Simulation summary

When 2H-tungsten(IV) selenide (evaluated at temperature T = 600 K) is calculated with r2SCAN+rVV10, the lattice thermal conductivity κ_L is 19 W/(m K), the κ_lat without phonon-isotope scattering is 20 W/(m K), the phonon thermal conductivity for a grain size of 100 nm is 11 W/(m K), the lattice thermal diffusivity α_L is 9.6 mm²/s, the ρc_v is 1.97 MJ/(m³ K) and the heat-capacity-weighted relative anharmonic linewidth (% of phonon frequency) is 0.48. When orthorhombic BiO₃Y (Pnma) (evaluated at temperature T = 300 K) is calculated with r2SCAN meta-GGA, the a-axis lattice thermal conductivity is 4.5 W/(m K), the b-axis lattice thermal conductivity is 4.6 W/(m K) and the lattice part of the thermal conductivity along c is 5.2 W/(m K). We ran r2SCAN+U on rhombohedral AlBi₂NiO₆ (R3) (evaluated at temperature T = 600 K) and found that its lattice thermal conductivity κ_L is 2.2 W/(m K), its κ_lat without phonon-isotope scattering is 2.2 W/(m K), its phonon thermal conductivity for a grain size of 100 nm is 1.8 W/(m K), its lattice thermal diffusivity α_L is 0.66 mm²/s, its ρc_v is 3.32 MJ/(m³ K) and its heat-capacity-weighted relative anharmonic linewidth (% of phonon frequency) is 6.7. We ran r2SCAN+U on orthorhombic AlFeO₃ (Pna2₁) (evaluated at temperature T = 300 K) and found that its a-axis lattice thermal conductivity is 7.7 W/(m K), its b-axis lattice thermal conductivity is 6.3 W/(m K) and its lattice part of the thermal conductivity along c is 6.5 W/(m K). We ran r2SCAN meta-GGA on orthorhombic O₆TeY₂ (P2₁2₁2₁) (evaluated at temperature T = 600 K) and found that its a-axis lattice thermal conductivity is 2.5 W/(m K), its b-axis lattice thermal conductivity is 2.3 W/(m K) and its lattice part of the thermal conductivity along c is 2.3 W/(m K). We ran r2SCAN meta-GGA on tetragonal zinc carbodiimide (I4̄2d) (evaluated at temperature T = 600 K) and found that its lattice thermal conductivity κ_L is 2.8 W/(m K), its κ_lat without phonon-isotope scattering is 2.8 W/(m K), its phonon thermal conductivity for a grain size of 100 nm is 2.3 W/(m K), its lattice thermal diffusivity α_L is 1.1 mm²/s, its ρc_v is 2.63 MJ/(m³ K) and its heat-capacity-weighted relative anharmonic linewidth (% of phonon frequency) is 7.7. We ran r2SCAN meta-GGA on monoclinic FNb₃O₇ (Cm) (evaluated at temperature T = 600 K) and found that its a-axis lattice thermal conductivity is 3.7 W/(m K), its b-axis lattice thermal conductivity is 4.0 W/(m K) and its lattice part of the thermal conductivity along c is 4.7 W/(m K). When rhombohedral AlCuP₂Se₆ (R3) (evaluated at temperature T = 600 K) is calculated with r2SCAN+rVV10, the a-axis lattice thermal conductivity is 1.2 W/(m K), the b-axis lattice thermal conductivity is 1.2 W/(m K) and the lattice part of the thermal conductivity along c is 0.36 W/(m K). We ran r2SCAN+rVV10 on monoclinic S₃TeZr₂ (C2/m) (evaluated at temperature T = 600 K) and found that its lattice thermal conductivity κ_L is 2.6 W/(m K), its κ_lat without phonon-isotope scattering is 2.6 W/(m K), its phonon thermal conductivity for a grain size of 100 nm is 1.9 W/(m K), its lattice thermal diffusivity α_L is 1.6 mm²/s, its ρc_v is 1.59 MJ/(m³ K) and its heat-capacity-weighted relative anharmonic linewidth (% of phonon frequency) is 5.7. We ran r2SCAN+rVV10 on trigonal CdMg₄Te₅ (P3m1) (evaluated at temperature T = 300 K) and found that its lattice thermal conductivity κ_L is 5.7 W/(m K), its κ_lat without phonon-isotope scattering is 5.9 W/(m K), its phonon thermal conductivity for a grain size of 100 nm is 3.0 W/(m K), its lattice thermal diffusivity α_L is 4.9 mm²/s, its ρc_v is 1.16 MJ/(m³ K) and its heat-capacity-weighted relative anharmonic linewidth (% of phonon frequency) is 1.2. When monoclinic BaP₃ (C2/m) (evaluated at temperature T = 300 K) is calculated with r2SCAN+rVV10, the lattice thermal conductivity κ_L is 2.8 W/(m K), the κ_lat without phonon-isotope scattering is 2.8 W/(m K), the phonon thermal conductivity for a grain size of 100 nm is 1.8 W/(m K), the lattice thermal diffusivity α_L is 1.9 mm²/s, the ρc_v is 1.49 MJ/(m³ K) and the heat-capacity-weighted relative anharmonic linewidth (% of phonon frequency) is 1.6. We ran r2SCAN+U on monoclinic CoNaO₆SmW (P2₁) (evaluated at temperature T = 600 K) and found that its lattice thermal conductivity κ_L is 2.1 W/(m K), its κ_lat without phonon-isotope scattering is 2.1 W/(m K), its phonon thermal conductivity for a grain size of 100 nm is 1.8 W/(m K), its lattice thermal diffusivity α_L is 0.65 mm²/s, its ρc_v is 3.29 MJ/(m³ K) and its heat-capacity-weighted relative anharmonic linewidth (% of phonon frequency) is 6.0. When tetragonal BrClEu₂F₂ (P4mm) (evaluated at temperature T = 300 K) is calculated with r2SCAN meta-GGA, the a-axis lattice thermal conductivity is 2.5 W/(m K), the b-axis lattice thermal conductivity is 2.5 W/(m K) and the lattice part of the thermal conductivity along c is 1.2 W/(m K). We ran r2SCAN+U on Li7UO6 (R3) (at 300 K) and found that its lattice thermal conductivity κ_L is 4.0 W/(m K), its κ_lat without phonon-isotope scattering is 4.0 W/(m K), its phonon thermal conductivity for a grain size of 100 nm is 2.9 W/(m K), its lattice thermal diffusivity α_L is 1.3 mm²/s, its ρc_v is 3.04 MJ/(m³ K) and its heat-capacity-weighted relative anharmonic linewidth (% of phonon frequency) is 4.7. When orthorhombic As₂Ca₂Cd (Cmc2₁) (evaluated at temperature T = 600 K) is calculated with r2SCAN+rVV10, the a-axis lattice thermal conductivity is 1.4 W/(m K), the b-axis lattice thermal conductivity is 0.86 W/(m K) and the lattice part of the thermal conductivity along c is 0.95 W/(m K). When monoclinic S₃SeSn₃ (P2₁/m) (evaluated at temperature T = 300 K) is calculated with r2SCAN+rVV10, the lattice thermal conductivity κ_L is 0.89 W/(m K), the κ_lat without phonon-isotope scattering is 0.90 W/(m K), the phonon thermal conductivity for a grain size of 100 nm is 0.77 W/(m K), the lattice thermal diffusivity α_L is 0.59 mm²/s, the ρc_v is 1.50 MJ/(m³ K) and the heat-capacity-weighted relative anharmonic linewidth (% of phonon frequency) is 4.1.